HfO2/SiO2 on Si(001), O vacancy (charge +2; 3.5 Å into the amorphous HfO2 from the SiO2/HfO2 interface nearest the channel's upper face; nearest its centre are O at 0.3 Å, Hf at 2.1 Å and Hf at 2.2 Å) in a stack by PBEsol on HSE06 geometries (remark: atoms' shifts narrowly missed their lab check; one small model of the interface; atoms move off their sites; the defect has rebonded away from its first site) -> defect-induced O 1s BE shift in the initial-state approximation (one atom, 0.3 Å from the defect center) 0.71 eV, defect-induced Hf 4f BE shift in the initial-state approximation (one atom, 2.1 Å from the defect center) 0.28 eV, defect-induced Hf 4f BE shift in the initial-state approximation (one atom, 2.2 Å from the defect center) 0.28 eV, defect-induced Hf 4f BE shift in the initial-state approximation (one atom, 2.3 Å from the defect center) 0.81 eV, defect-induced O 1s BE shift in the initial-state approximation (one atom, 2.6 Å from the defect center) 0.10 eV, defect-induced O 1s BE shift in the initial-state approximation (one atom, 2.7 Å from the defect center) 0.09 eV
α-cristobalite SiO2(101) surface with 4.9 single silanol groups per nm², band of the antisymmetric deformation of CH3 bonded to Si (6 modes per cell) at the reacting site before the step O-SiMe3* + MgCp2 → O-Mg(C5H5)* + Si(C5H5)Me3 (earlier: SiMe3(NMe2) binds at O-H and loses NMe2 as HNMe2), 1.6 nm² surface cell by GGA-PBEsol (remark: not checked against measurements; rough, from few k-points) -> in-plane IR intensity per cell (x + y) 6.4 km/mol
hydrogenated amorphous carbon (a-C:H) with 36% H (modelled as C96H54), reaction C-C + HBr → C-Br + H-C of one molecule with one C-C bond, at one 1.58 Å bond picked for a low transition state, with the attacked C bonded to 1 H and 2 C, and the leaving C to 4 C at angles of 91°, 113° and 133° to the bond by transition-state theory on r2SCAN+rVV10 (remark: not checked against measurements; the glass is a bond-switching model; may be several orders of magnitude too high; the highest of 2 saddles; no tunnelling or back reaction) -> log10 of the first-order rate constant in s⁻¹ at 25 °C for a molecule adjacent to the bond 0.7, log₁₀ of the pseudo-first-order rate constant per bond in s⁻¹, in equilibrium with gas at 1 bar and 25 °C 0.7
hydroxylated (0001) slab of hexagonal La2O3 bearing 10.0 OH per square nanometer of surface, reaction O-H* + O-Zr(C5H5)(NMe2)2* → (O)2Zr(C5H5)(NMe2)* + HNMe2 (later ligand exchange; following O-H* + ZrCp(NMe2)3 → O-Zr(C5H5)(NMe2)2* + HNMe2; the grafted Zr is bonded to one O and one OH of the surface), 1.20 nm² supercell by r2SCAN+rVV10 (remark: other bonds change too) -> TS distance between the H and N atoms that become bonded 1.27 Å, TS distance between the Zr and O atoms that become bonded 2.91 Å, transition-state interatomic distance of the O–H bond broken in the reaction 1.25 Å, transition-state interatomic distance of the Zr–N bond broken in the reaction 2.37 Å, lower bound on the imaginary frequency of the transition state 938 cm-1